Calculated properties

According to r²SCAN, RuCo<sub>2</sub>NiAl<sub>4</sub> (space group P4/mmm, tetragonal) ((100)-plane biaxial strain: -1.2%) has a magnetic moment per atom of 0.11 μ_B/atom.